Sr₃InO (Pm-3m), (001) plane strained biaxially by -1% by BEEF-vdW → DOS within ~0.2 eV of EF 0.897 states/eV per atom, energy difference ΔE with respect to the unstrained lattice 0.702 meV per atom, average in-plane stress (tensile positive) -0.397 GPa
Zr₂Ir₃Cd₂ (R-3m), under uniaxial strain of +2.4% in the [1-100] direction, other dimensions fixed by r2SCAN → DOS within ~0.2 eV of EF 0.480 states/eV per atom, energy difference ΔE with respect to the unstrained lattice 7.862 meV per atom, applied uniaxial stress (σ > 0 for tension) 5.381 GPa
In2Al3As3Bi2 (R3m) by r2SCAN → DOS within ~0.2 eV of EF 0.083 states/eV per atom
Mo₃AlGa₂Sb₃ (Fmm2), (100) plane strained biaxially by -1.6% by PBEsol → DOS within ~0.2 eV of EF 0.140 states/eV per atom, energy difference ΔE with respect to the unstrained lattice 10.66 meV per atom, average in-plane stress (tensile positive) -6.621 GPa